Task: estimate the DFT (r2SCAN) result for Ru diffusion along the coincidence interface of Mo(001) with TiN(001) (matched at 8:9 surface cells, rotated by 45°, TiN strained by -0.7% and -0.7%) (remark: this method missed its lab check; an idealized interface).
Answer: segregation energy relative to the most stable site in bulk Mo (negative = favourable) -2.03 eV

Q: What does RPBE give for F diffusion along the Σ7 (321)[-111] symmetric tilt grain boundary in bcc Mo (remark: the same calculation in r2SCAN missed its lab check)?
A: The segregation energy relative to the most stable site in bulk Mo (negative = favourable) is -2.40 eV.